DFT results

At the HSE06 level, Zn3Sb2As2O6F6 in Fmm2, orthorhombic shows a calculated minimum direct band gap of 4.85 eV.